## aqueous-phase Si–C bond cleavage by H2O in a Si(OH)₃-CH₃ cluster model of low-k organosilicate glass, 1 further explicit water, in pure water, an alternative to the lowest path found, dissociative path
LC-ωPBE-D3(BJ)/SMD//B3LYP-D4 results
remark: this method missed its lab check; rough, as a constrained structure stands in for a saddle
activation free energy at 25 °C (largest rise from the reactants or any earlier minimum): 222.8 kJ mol⁻¹

## 5-layer stack of InSe in AbbA BccB CaaC BccB CaaC stacking, stacking sequence read from the bottom up, capital letters denote anions
optB86b-vdW results
remark: not checked against measurements; sensitive to the choice of valence shells
interlayer distance between the facing atomic planes of layers 1 and 2 from the bottom: 3.011 angstrom
interlayer distance between the facing atomic planes of layers 2 and 3 from the bottom: 3.008 angstrom
interlayer distance between the facing atomic planes of layers 3 and 4 from the bottom: 3.008 angstrom
interlayer distance between the facing atomic planes of layers 4 and 5 from the bottom: 3.011 angstrom

## titanium diboride [P6/mmm], vanadium dopant on a titanium site, chemical potentials bounded by the elemental phases or spontaneous vacancy formation, competing compounds not considered
r²SCAN results
remark: not checked against measurements; may not be converged with the cell's size
solution energy of V under Ti-rich conditions, relative to bulk V: 1.10 eV
solution energy of V under B-rich conditions, relative to bulk V: -2.26 eV

## 2×1-reconstructed Si₀.₅Ge₀.₅(100) surface, one F per dimer atom, etch step (*Ge)GeF3 + *Ge-F → *Ge + *Ge + GeF4(g) (GeF4 leaving, with a neighbour's F; once the site has reacted with 2 F2), 1.22 nm^2 surface supercell
HSE06-D3(BJ)//r²SCAN+rVV10 results
remark: r2SCAN+rVV10 missed its lab check on barriers; a higher saddle may lie on the way; one random arrangement of the alloy; the saddle covers only a later part of the step; the saddle covers only part of the step
backward barrier from the adsorbed product state: 0.51 eV

## amorphous In-Ga-Zn-O (In:Ga:Zn = 2:3:1), O atom (of a hydroxyl; neighbours Ga at 1.91 Å (which has 5 O), In at 2.37 Å (6 O); H at 0.974 Å; 0.97 Å from the defect) at interstitial H (charge +1; as a hydroxyl; nearest metals Ga at 2.3 Å, Ga at 2.6 Å, In at 2.6 Å, In at 3.0 Å and Ga at 3.0 Å)
LAK with a full core hole on r²SCAN geometries results
remark: such values missed their lab check; a learned potential made the glass
E_onset(with defect) − E_onset(without defect) for the same atom's O K-edge absorption: 1.84 eV
ΔE_centroid (O K-edge XAS, relative to the same atom without the defect): 0.76 eV

## CH2CCH adsorbed on Ir(100)
rev-vdW-DF2 results
remark: this method missed its lab check
energy of formation from CH₄(g) and H₂(g): 1.62 eV

## a Si vacancy near the interface of HfSiO4 on Si(001), 1.8 Å into the Si from interface 1, the upper (001) face of Si against HfSiO4, at a site bonded to 4 Si
HSE06 results
remark: one site in one model; the defect moves or rebonds away from this site; includes a wider rearrangement of the stack; this method missed its lab check
vertical charge transition level above the Si VBM (charge +1 → 0): 0.88 eV
reorganisation energy released in charge state 0 after vertical charge transition from +1: 0.21 eV
vertical charge transition level above the Si VBM (charge 0 → +1): 0.28 eV
reorganisation energy released in charge state +1 after vertical charge transition from 0: 0.39 eV
configuration coordinate displacement ΔQ for the +1/0 transition: 3.1 amu^½ Å

## amorphous-phase Ga₂O₃, Ga atom (bonded to 4 O; 3.18 Å from the defect) at interstitial H (charge -1; as a hydroxyl; nearest metals Ga at 2.4 Å, Ga at 2.5 Å, Ga at 2.7 Å, Ga at 2.9 Å and Ga at 3.2 Å)
LAK on r²SCAN geometries results
remark: such values missed their lab check; a learned potential made the glass; metals trap two of the electrons; includes a lasting rearrangement of the glass; the sign means little, as η is near 1
⁷¹Ga quadrupolar coupling constant C_Q: -8.3 MHz

## In–As bond cleavage in In(OH)₂(H₂O)-AsH₂ (InAs cluster model) by acetic acid in aqueous solution, explicit solvation by 3 further H2O, 1 mol dm⁻³ etchant, mechanism in which the metal first coordinates the new ligand
ωB97M-V/C-PCM//B3LYP-D4 results
remark: this method missed its lab check; the metal has fewer neighbors than in many solids, so may react far more easily than its film; the metal may hold too few waters; ωB97M-V's barriers on metals are below measured ones
log10 of the reaction rate per bond in 1/s from the Eyring equation at 25 °C with 1 M etchant: -8.4

## reaction RhCp(CO)2* → Rh(cyclo[CCHCHCHCH])(CO)2* + H* on Rh(100)
harmonic transition-state theory on RPBE//rev-vdW-DF2 results
remark: an adsorbate's ring lies on the surface, and has nearly left its metal
lg(k_fwd/s⁻¹) at 200 °C: 10.3
lg(k_fwd/s⁻¹) at 300 °C: 10.8
lg(k_fwd/s⁻¹) at 400 °C: 11.2
log10(k_rev/s⁻¹) at 300 °C, per site at unit coverages: 3.8

## gas-phase ligand exchange AlH(CH3CH(CH3)O)(CH3) + AlH3 → AlH2(CH3CH(CH3)O) + AlH2(CH3)
CCSD(T)//ωB97X-D3(BJ) results
remark: not checked against measurements
H(products) − H(reactants) at 298 K: 3.0 kJ mol⁻¹

## amorphous InGaZnO₄ surface model (OH coverage = 6.9 nm⁻²), band of the O-H stretch of hydrogen-bonded OH bonded to Ga and In (one mode per cell) at the reacting site after the step O-H* + AlMe3 → O-AlMe2* + CH4, supercell cross-section 1.2 nm²
r²SCAN+rVV10 results
remark: such values missed their lab check in r2SCAN+rVV10; one small patch, and a learned potential made the glass; the product may have lower forms
harmonic frequency ω: 3444 1/cm
harmonic frequency ω of the deuterated analog (D for H): 2511 1/cm

## InN (0001̄) surface, 2×2, In adatoms, otherwise adsorbate-free, reaction AlCl3(g) → AlCl2* + Cl* (dissociative adsorption; AlCl2 goes to the N rest atom and Cl to the In adatom) at an adatom and the nearest rest atom (bare In and bare N), periodic surface cell, 1.30 nm²
HSE06-D3(BJ)//r²SCAN+rVV10 results
remark: r2SCAN+rVV10 missed its lab check on barriers; the saddle may be that of another motion
activation energy from the adsorbed state: 0.66 eV
apparent activation energy (TS relative to the separated reactants): -4.19 eV
reverse reaction barrier: 0.82 eV

## O overlayer of adatoms on Al-terminated NiAl(100), cell cross-section 1.0 nm^2
r²SCAN+rVV10//rev-vdW-DF2 results
remark: not checked against measurements; the surface itself rearranges; lies above a mixture of thinner and denser layers in rev-vdW-DF2; may be far too high, as forms that rebuild the surface were set aside
integral formation energy per adsorbate at 9.0 nm⁻², referred to gaseous O₂: -4.65 eV
integral formation energy per adsorbate at 10.0 nm⁻², referred to gaseous O₂: -4.56 eV

## α-cristobalite SiO₂(101) with a single-silanol density of 4.9 nm⁻², band of the Si-O stretch of OH bonded to Hf and Si (mixed with the torsion of OH bonded to Si; 2 modes per cell) at the reacting site before the step Hf-O-H* + TiCl4 → Hf-O-TiCl3* + HCl (earlier: HfCl4 binds at O-H and loses Cl as HCl, then H2O replaces the grafted group's Cl with OH, releasing HCl (three times)), supercell cross-section 1.6 nm²
r²SCAN+rVV10 results
mean internuclear distance r of the bonds taking part in the stretch: 1.668 angstrom
Cartesian interatomic force constant along the bond: 19.9 eV/Å²
contrib. of named motion to band: 47 %

## trinickel silicide [Pm3̄m], vacancy-mediated zirconium diffusion, occupying the Ni lattice site, associated with a missing Ni atom
r²SCAN results
remark: not checked against measurements; activation energies built on it missed their lab check
activation energy for migration in three dimensions: 1.41 eV
E_saddle,max (solute hops) − E_min (solute–vacancy pair): 1.41 eV

## W/o-Hf₀.₅Zr₀.₅O₂/W stack in short circuit ((001)-oriented Pca2_1 film, (110)-oriented metal), 8 cation planes thick, ordered alloy, bcc W strained to fit the film, abrupt single-domain model, polarization counted from cubic fluorite, with Sc in place of all the outermost cations and 1/2 O removed for each outermost cation at its top interface, polarized toward the top interface, at the interface that the polarization points toward
r²SCAN+rVV10 results
remark: not checked against measurements; the film became distorted at an interface; the film reconstructed here
film–electrode spacing, measured from the outermost cations to the first electrode plane: 2.67 angstrom
electrode rumpling (first atomic layer): 0.24 angstrom
σ_Bader (electrode half next to the interface): -0.71 e/nm²
average net Bader charge of the outermost O in the film: -1.28 e
z(outermost O) − z(outermost cations) in the film (z pointing outward): 1.23 angstrom

## HfO₂(1̄11) (monoclinic, hydroxylated, 2.3 terminal OH + 2.3 bridging OH + 2.3 H₂O per nm²), surface O atom (bonded to 2 H and Hf; donating an H bond to F; 0.2 Å above the adsorbate-free surface's top heavy atom) beside reacted HF (split into F (on Hf) and H (on O)), at a coverage of 0.76/nm²
HSE06 ΔSCF on r²SCAN+rVV10 geometries results
remark: its lab check passed, but had no case like this; other products may be lower
O 1s BE (vs. E_vac of the adsorbate-free surface, one-point calibration to experiment): 538.59 eV
O 1s relative binding energy (substrate line set to zero): 3.87 eV

## the gas-phase ion-pair formation e⁻ + NEtMe2 → NMe2⁺ (rearranged) + C2H5⁻ + e⁻, parent molecule: ethyldimethylamine
CCSD(T)//ωB97X-D3(BJ) results
remark: not checked against measurements
thermochemical threshold E_th(0 K): 9.27 eV

## carbon [Fd3̄m], Mg_C-S_C associate, charge -1, spin 1/2, about Cs symmetry, nucleus: S with 3 C at 1.71 to 1.84 Å and 1 Mg at 2.12 Å, part of the defect and with the most spin
PBEsol on HSE06 geometries results
remark: this charge is never the stable one; probably depends on the cell's size
atomic spin population (Voronoi partitioning): 0.170 electrons

## HCl-mediated Cd–Se bond scission in the CdSe model cluster Cd(OH)(H₂O)₂-SeH in water, 3 more waters included explicitly, 1 mol dm⁻³ etchant with its components already associated, metal first takes up the new ligand
ωB97M-V/C-PCM//B3LYP-D4 results
remark: this method missed its lab check; the metal has fewer neighbors than in many solids, so may react far more easily than its film; the metal may hold too few waters; ωB97M-V's barriers on metals are below measured ones
activation free energy at 25 °C (largest rise from the reactants or any earlier minimum): 48.4 kJ mol⁻¹
per-bond log10 TST rate (rate in s⁻¹) for 1 M preassociated etchant at T = 25 °C: 4.3

## CHF₃ adsorption on GaN(0001) covered by OH on 0.75 and H₂O on 0.25 of the top Ga atoms, intact molecule, surface coverage 0.95 nm^-2
ωB97M-V//r²SCAN+rVV10 results
remark: not checked against measurements; the slab has an unscreened polarization field; the surface is metastable, as it has a lower form
adsorption energy (negative if bound): -0.32 eV

## Mg on Ti's site in amorphous TiB2, mean over sites
r²SCAN results
remark: a learned potential made the glass
atoms-in-molecules (AIM) charge on Mg: 1.63 e
Bader atomic volume of Mg: 5.0 Å3
magnetic moment per Mg atom: 0 μB
nearest-neighbor distance of Mg: 2.29 angstrom

## restructured clean m-ZrO₂(001) after substituting 2 Br for each of 0.9 O atoms per nm², 1.07 nm^2 surface supercell
HSE06//r²SCAN+rVV10 results
highest occupied energy level in the top half of the slab with respect to vacuum: -8.30 eV
LUMO level of the upper half of the slab relative to vacuum: -3.46 eV